Simulation summary

amorphous oxide with a metal composition of In:Ga:Zn = 2:1:2, O atom (of a hydroxyl; neighbours Zn at 1.94 Å (which has 4 O), In at 2.06 Å (5 O); H at 0.979 Å; 0.98 Å from the defect) at interstitial H (charge +1; as a hydroxyl; nearest metals Zn at 2.5 Å, Zn at 2.5 Å, Zn at 2.5 Å, In at 2.6 Å and In at 2.7 Å) by r2SCAN ΔSCF (remark: a learned potential made the glass; the structure isn't a minimum in HSE06; without the cell's charged background, about 0.2 eV higher per unit of positive charge) → core-level O 1s binding-energy shift (relative to its element's mean in the defect-free film) 0.78 eV
P21/c HfO2 with 9.38% of the cations replaced by Pb, charge-balanced by O vacancies at 4.69% site concentration, stress-free, one quasi-random Hf29Pb3O61 cell by DFT (PBEsol) (remark: not checked against measurements) → energy relative to the polar Pca21 phase -19.1 meV per formula unit
gas-phase reaction IrBr4 → IrBr3 + Br by a collision-limit estimate on r2SCAN-D4//PBE0-D3(BJ) (remark: not checked against measurements; a ground state's spin is unsure) → log10 of an upper bound on the high-pressure rate constant in s⁻¹ (200 °C) -5.7, log10 of an upper bound on the high-pressure rate constant in s⁻¹ (300 °C) -1.8, log10 of an upper bound on the high-pressure rate constant in s⁻¹ (400 °C) 1.0
vacant O site near the boundary between a nitrided SiO2 film and the polar faces of the 4H polytype of SiC, 3.9 Å into the amorphous SiO2 from interface 1, the Si face, (0001), of 4H-SiC against nitrided SiO2, at a site bonded to 2 Si by HSE06 hybrid DFT (remark: one site in one model) → net spin moment (charge state 0) 0.00 μB, shortest distance across the vacancy, Si-Si (charge state 0) 2.58 Å